{"formula": "non-crystalline In–Ga–Zn oxide with [In]:[Ga]:[Zn] = 1:3:2", "case": "O atom (bonded to 1 Ga and 3 Zn; 3.47 Å from the defect) at interstitial H (charge +1; as a hydroxyl; nearest metals Ga at 2.4 Å, Zn at 2.5 Å, Zn at 2.8 Å, Zn at 2.9 Å and Zn at 2.9 Å)", "xc": "LAK on r2SCAN geometries", "remark": "such values missed their lab check; a learned potential made the glass", "oxygen-17 quadrupolar coupling C_Q [MHz]": -2.47}
{"formula": "the gas-phase insertion Pt(CH3)3Cp + SiH2 → Pt(SiH2CH3)(CH3)2Cp", "xc": "ωB97X-D3(BJ)", "ΔS‡(298 K, 1 bar) relative to separated reactants on the singlet surface [J/(mol K)]": -188.9, "ZPVE term in the enthalpy barrier for the singlet channel with respect to infinitely separated reactants [kJ/mol]": 13.5}
{"formula": "cyclo[C(C(CH)(CH3))CHCHC(CH2)CHCH](ads) + O(ads) → cyclo[C(C(C)(CH3))CHCHC(CH2)CHCH](ads) + OH(ads) on Ru(0001)", "xc": "rev-vdW-DF2", "remark": "this method missed its lab check", "activation barrier with respect to the separately adsorbed reactants [eV]": 1.41}
{"formula": "pristine Ge(100) with tilted dimers in a p(2×2) arrangement", "case": "SiH4 adsorbed, 1.28 nm² periodic slab model", "xc": "r2SCAN+rVV10", "molecular E_ads, negative for exothermic adsorption [eV]": -0.37}
{"formula": "non-crystalline In-Ga oxide of metal composition In:Ga = 1:1", "case": "Ga atom (bonded to 4 O; 3.99 Å from the defect) at interstitial H (charge +1; as a hydroxyl; nearest metals Ga at 2.4 Å, In at 2.6 Å, Ga at 2.9 Å, In at 3.0 Å and In at 3.2 Å)", "xc": "LAK on r2SCAN geometries", "remark": "such values missed their lab check; a learned potential made the glass", "nuclear quadrupole coupling constant C_Q of ⁷¹Ga [MHz]": -18.8}
{"formula": "β-Si3N4(0001) slab terminated by 6.0 NH2 and 6.0 NH per square nanometer of surface", "case": "C atom (in C3H9AlNO; bonded to 3 H and C; one of 2 alike) of the adsorbed product of the step N-AlMe(OiPr)* + NH3 → N-Al(NH2)(OiPr)* + CH4 (earlier: AlMe2(OiPr) monomer binds at N-H and loses Me as CH4), at a coverage of 0.67/nm²", "xc": "r2SCAN ΔSCF on r2SCAN+rVV10 geometries", "remark": "not checked against measurements; the product may have lower forms", "C 1s CLS (zero at C attached to 3 H and C in gas-phase Me2AlOiPr) [eV]": -1.52, "initial-state part of the C 1s shift (relative to C bonded to 3 H and C in gaseous AlMe2(OiPr)) [eV]": -0.43, "final-state (screening) part of the C 1s shift (relative to C bonded to 3 H and C in gaseous AlMe2(OiPr)) [eV]": -1.09}
{"formula": "a shorted capacitor of wurtzite Al0.67Sc0.33N (0001) between Pt(111) electrodes", "case": "8 cation planes thick, ordered alloy with zigzag chains of the rarer cation, fcc Pt strained to fit the film, abrupt single-domain model, with 1/3 H added for each outermost cation at its top interface, polarized away from the top interface, at the interface that the polarization points away from", "xc": "r2SCAN+rVV10", "remark": "not checked against measurements", "areal density of N-H bonds [per nm²]": 3.6, "shortest length of N-H bonds [Å]": 1.05, "mean length of N-H bonds [Å]": 1.05}
{"formula": "hafnium nitride", "sg": "Fm-3m, cubic", "case": "Pt impurity, rich limits from the elemental reference phases or the onset of spontaneous vacancy formation, neglecting secondary compound phases", "xc": "RPBE on r2SCAN geometries", "remark": "the same calculation in r2SCAN missed its lab check", "equilibrium E_a for Hf-vacancy-assisted diffusion from the ground-state site, Hf-rich [eV]": 4.69, "activation energy for N-vacancy-mediated diffusion at equilibrium under Hf-rich conditions, referenced to the most stable site [eV]": 3.05, "activation energy for Hf-vacancy-mediated diffusion at equilibrium under N-rich conditions, referenced to the most stable site [eV]": 2.67, "equilibrium E_a for N-vacancy-assisted diffusion from the ground-state site, N-rich [eV]": 4.10}
{"formula": "non-crystalline In-Zn oxide of metal composition In:Zn = 5:1", "case": "In atom (neighbours O at 2.07, 2.09, 2.11, 2.11 and 2.23 Å; nearest metal Zn at 3.10 Å), defect-free, melt-quenched sample 2", "xc": "r2SCAN ΔSCF", "remark": "not checked against measurements; a learned potential made the glass", "In 3d chemical shift in binding energy, referenced to the average of all In sites in the defect-free film [eV]": 0.04}
{"formula": "AlClF2* → AlF2* + Cl* on Al/Co-terminated CoAl(110)", "xc": "rev-vdW-DF2", "Al-Cl separation at the saddle point for the dissociating bond [angstrom]": 2.62, "abs(ν_imag) at the TS, rigid slab [cm⁻¹]": 91, "net Bader charge of the adsorbate at the transition state [e]": -0.34, "ZPE difference between transition state and initial state [eV]": -0.02}
{"formula": "CCHCHCCHCC* → CCHCHC* + CHCC* on Mo(110)", "xc": "harmonic transition-state theory on optB88-vdW//rev-vdW-DF2", "remark": "the same calculation in rev-vdW-DF2 missed its lab check on barriers", "log10 of the forward rate coefficient in s⁻¹ at 200 °C": 1.8, "log10 of the forward rate coefficient in s⁻¹ at 300 °C": 3.9, "log10 of the forward rate coefficient in s⁻¹ at 400 °C": 5.3, "log10 of the backward rate constant in site⁻¹ s⁻¹ at 300 °C and unit coverages": 1.9}
{"formula": "4H-silicon carbide", "case": "complex formed by an interstitial N atom and interstitial C (N_{i}–C_{i}), 4H polytype, charge +1, on the Si site with 4 C at 1.89 to 1.90 Å and the C site with 4 Si at 1.88 to 1.90 Å, atom: N with 1 C at 1.43 Å and 3 Si at 1.82 to 1.89 Å, part of the defect", "xc": "PBEsol ΔSCF on r2SCAN geometries", "remark": "such values missed their lab check", "N 1s core-level binding energy shift relative to substitutional N on the C site in charge state +1 [eV]": 0.12}
{"formula": "aqueous TiF3-OTi(OH)3 + F⁻ reaction (Ti–O cleavage, TiO2 cluster model)", "case": "3 extra explicit H2O, [etchant] = 1 M, incoming ligand coordinates to the metal first", "xc": "PBE0-D3(BJ)/SMD//B3LYP-D4", "remark": "this method missed its lab check; the change with temperature is unreliable; the metal has fewer neighbors than in many solids, so may react far more easily than its film; the metal may hold too few waters; ωB97M-V's barriers on metals are below measured ones; forms with a further bridge, which can be much lower, were left out", "per-bond log10 TST rate (rate in s⁻¹) for 1 M etchant at T = 80 °C": 6.1}
{"formula": "the gas-phase dissociative electron attachment e⁻ + BH2(OtBu) → BH2⁻ + OtBu", "xc": "CCSD(T)//ωB97X-D3(BJ)", "remark": "not checked against measurements; a ground state's spin is unsure", "thermochemical threshold at 0 K [eV]": 5.80}
{"formula": "bare Cu(111) surface", "case": "surface Cu atom (bonded to 9 Cu, and to Cl of the adsorbate; level with the adsorbate-free surface's top heavy atom; one of 9 alike) beside reacted SbCl3 (split into Sb (on Cu) and 3 × Cl (on Cu)), at a coverage of 1.14/nm²", "xc": "r2SCAN on r2SCAN+rVV10 geometries", "remark": "other products may be lower", "ground-state Bader charge of Cu [e]": 0.14, "Cu Bader charge (core-hole state, incl. hole charge) [e]": 0.64, "max–min spread in initial-state Cu 2p3/2 chemical shifts among like atoms [eV]": 0.11}
{"formula": "pristine W(110)", "case": "reaction MoCl5 → MoCl5* (between the inhibitors) at a full inhibitor layer of iodoethane (bound by EtI → C2H4* + I* + ½ H2; 2.7 per nm²), 1.48 nm² periodic slab model", "xc": "rev-vdW-DF2//r2SCAN+rVV10", "remark": "not checked against measurements; the adsorbed precursor is ionized, so this holds only at about one per cell; the inhibitors move aside, over an unknown barrier; the top may be a constrained point on the way into the layer", "surface reaction barrier starting from the adsorbed state [eV]": 0.14}